According to PBEsol, InCoFeHf (F-43m) has a compression modulus of 184 GPa.
According to MS-PBEl, Ni3CoY2Si4 (P-4m2) has an electronic DOS in a window of about ±0.2 eV centered on the Fermi energy of 0.409 states/eV per atom, a near-E_F spin polarization of 15.05 % and a largest local spin magnetic moment μ_spin of 0.753 μB.
According to WC, Cd2Cu2Pd (R-3m) has an electronic DOS in a window of about ±0.2 eV centered on the Fermi energy of 0.315 states/eV per atom.
According to PET-MAD-S 1.6 (machine-learned potential), SnSi2 (P3m1) has an atomic volume of 24.8 A^3/atom.